- C₁₁H₅N₃O₄ in P1̄: r²SCAN + SOC valence-band spin splitting 0.00 meV, linear-in-k valence-band spin-splitting parameter 0.00 eV Å, CB spin splitting 0.00 meV, k-linear conduction-band spin-splitting coefficient 0.00 eV Å
- C₁₁H₁₅N₃O₂ in C2/c: r²SCAN + SOC valence-band spin splitting 0.00 meV, linear-in-k valence-band spin-splitting parameter 0.00 eV Å, CB spin splitting 0.00 meV, k-linear conduction-band spin-splitting coefficient 0.00 eV Å
- O₆SnSrW in P3̄1c: r²SCAN + SOC valence-band spin splitting 0.00 meV, linear-in-k valence-band spin-splitting parameter 0.00 eV Å, CB spin splitting 0.00 meV, k-linear conduction-band spin-splitting coefficient 0.00 eV Å
- LaSeTeTl in R3m: r²SCAN + SOC valence-band spin splitting 0.00 meV, linear-in-k valence-band spin-splitting parameter 0.09 eV Å, CB spin splitting 5 meV, k-linear conduction-band spin-splitting coefficient 0.10 eV Å
- Li2PbTiCl8 in P-1: r²SCAN + SOC valence-band spin splitting 0.00 meV, linear-in-k valence-band spin-splitting parameter 0.00 eV Å, CB spin splitting 0.00 meV, k-linear conduction-band spin-splitting coefficient 0.00 eV Å
- barium pyroarsenate in P1̄: r²SCAN + SOC valence-band spin splitting 0.00 meV, linear-in-k valence-band spin-splitting parameter 0.00 eV Å, CB spin splitting 0.00 meV, k-linear conduction-band spin-splitting coefficient 0.00 eV Å
- ordered Cs₀.₅Rb₀.₅N₃ in I422: r²SCAN + SOC valence-band spin splitting 0.00 meV, CB spin splitting 0.00 meV
- Cu₂MgSSe₃Si in Cm: r²SCAN + SOC valence-band spin splitting 2 meV, linear-in-k valence-band spin-splitting parameter 0.10 eV Å, CB spin splitting 1 meV, k-linear conduction-band spin-splitting coefficient 0.10 eV Å
- C₂F₄O₄P₄S₄ in P2/c: r²SCAN + SOC valence-band spin splitting 0.00 meV, linear-in-k valence-band spin-splitting parameter 0.00 eV Å, CB spin splitting 0.00 meV, k-linear conduction-band spin-splitting coefficient 0.00 eV Å
- zinc succinate in C2/c: r²SCAN + SOC valence-band spin splitting 0.00 meV, linear-in-k valence-band spin-splitting parameter 0.00 eV Å, CB spin splitting 0.00 meV, k-linear conduction-band spin-splitting coefficient 0.00 eV Å
- C₄H₆O₆Zn in P2₁/c: r²SCAN + SOC valence-band spin splitting 0.00 meV, linear-in-k valence-band spin-splitting parameter 0.00 eV Å, CB spin splitting 0.00 meV, k-linear conduction-band spin-splitting coefficient 0.00 eV Å
- ZnF2 in P42/nmc: r²SCAN + SOC valence-band spin splitting 0.00 meV, linear-in-k valence-band spin-splitting parameter 0.00 eV Å, CB spin splitting 0.00 meV, k-linear conduction-band spin-splitting coefficient 0.00 eV Å
- ordered CaTe₀.₈S₀.₂ in Immm: r²SCAN + SOC valence-band spin splitting 0.00 meV, linear-in-k valence-band spin-splitting parameter 0.00 eV Å, CB spin splitting 0.00 meV, k-linear conduction-band spin-splitting coefficient 0.00 eV Å
- Na₃O₈P₂Tl in C2/m: r²SCAN + SOC valence-band spin splitting 0.00 meV, linear-in-k valence-band spin-splitting parameter 0.00 eV Å, CB spin splitting 0.00 meV, k-linear conduction-band spin-splitting coefficient 0.00 eV Å
- Ni₂S₄Sr in P2₁/m: r²SCAN + SOC valence-band spin splitting 0.00 meV, linear-in-k valence-band spin-splitting parameter 0.00 eV Å, CB spin splitting 0.00 meV, k-linear conduction-band spin-splitting coefficient 0.00 eV Å
- Pb4SBr6 in Cm: r²SCAN + SOC valence-band spin splitting 6 meV, linear-in-k valence-band spin-splitting parameter 0.08 eV Å, CB spin splitting 27 meV, k-linear conduction-band spin-splitting coefficient 0.53 eV Å
- NaCu2AsSe4 in I-42m: r²SCAN + SOC valence-band spin splitting 9 meV, linear-in-k valence-band spin-splitting parameter 0.29 eV Å, CB spin splitting 0.00 meV
- Cl₂S₂Sr₃ in C2/m: r²SCAN + SOC valence-band spin splitting 0.00 meV, linear-in-k valence-band spin-splitting parameter 0.00 eV Å, CB spin splitting 0.00 meV, k-linear conduction-band spin-splitting coefficient 0.00 eV Å
- BaMgSnTe₃ in P2₁/m: r²SCAN + SOC valence-band spin splitting 0.00 meV, linear-in-k valence-band spin-splitting parameter 0.00 eV Å, CB spin splitting 0.00 meV, k-linear conduction-band spin-splitting coefficient 0.00 eV Å
- O₅OsTl₄ in I4: r²SCAN + SOC valence-band spin splitting 63 meV, CB spin splitting 140 meV, k-linear conduction-band spin-splitting coefficient 0.62 eV Å
- bismuth sesquioxide in Pbcn: r²SCAN + SOC valence-band spin splitting 0.00 meV, linear-in-k valence-band spin-splitting parameter 0.00 eV Å, CB spin splitting 0.00 meV, k-linear conduction-band spin-splitting coefficient 0.00 eV Å
- CsLi2ICl2 in P21/m: r²SCAN + SOC valence-band spin splitting 0.00 meV, linear-in-k valence-band spin-splitting parameter 0.00 eV Å, CB spin splitting 0.00 meV, k-linear conduction-band spin-splitting coefficient 0.00 eV Å
- AcIPd in R3̄m: r²SCAN + SOC valence-band spin splitting 0.00 meV, linear-in-k valence-band spin-splitting parameter 0.00 eV Å, CB spin splitting 0.00 meV, k-linear conduction-band spin-splitting coefficient 0.00 eV Å
- CdCs₂H₅Rb in I4/mcm: r²SCAN + SOC valence-band spin splitting 0.00 meV, linear-in-k valence-band spin-splitting parameter 0.00 eV Å, CB spin splitting 0.00 meV, k-linear conduction-band spin-splitting coefficient 0.00 eV Å
- AgAsNa₂O₄ in Pmn2₁: r²SCAN + SOC valence-band spin splitting 33 meV, CB spin splitting 0.00 meV
- scheelite-type rubidium pertechnetate in I4₁/a: r²SCAN + SOC valence-band spin splitting 0.00 meV, linear-in-k valence-band spin-splitting parameter 0.00 eV Å, CB spin splitting 0.00 meV, k-linear conduction-band spin-splitting coefficient 0.00 eV Å
- barium metaantimonate in P3̄1m: r²SCAN + SOC valence-band spin splitting 0.00 meV, linear-in-k valence-band spin-splitting parameter 0.00 eV Å, CB spin splitting 0.00 meV, k-linear conduction-band spin-splitting coefficient 0.00 eV Å
- MgSn₂Te₄ in C2/m: r²SCAN + SOC valence-band spin splitting 0.00 meV, linear-in-k valence-band spin-splitting parameter 0.00 eV Å, CB spin splitting 0.00 meV, k-linear conduction-band spin-splitting coefficient 0.00 eV Å
- AsBa₃ClO in P2₁/m: r²SCAN + SOC valence-band spin splitting 0.00 meV, linear-in-k valence-band spin-splitting parameter 0.00 eV Å, CB spin splitting 0.00 meV, k-linear conduction-band spin-splitting coefficient 0.00 eV Å
- Au₂Cs₂Se₄Th in C2/m: r²SCAN + SOC valence-band spin splitting 0.00 meV, linear-in-k valence-band spin-splitting parameter 0.00 eV Å, CB spin splitting 0.00 meV, k-linear conduction-band spin-splitting coefficient 0.00 eV Å
- Ba₃P₆Sn₄ in P2₁/m: r²SCAN + SOC valence-band spin splitting 0.00 meV, linear-in-k valence-band spin-splitting parameter 0.00 eV Å, CB spin splitting 0.00 meV, k-linear conduction-band spin-splitting coefficient 0.00 eV Å
- C₂H₆N₄O₄PRb in Fdd2: r²SCAN + SOC valence-band spin splitting 0.00 meV, CB spin splitting 1 meV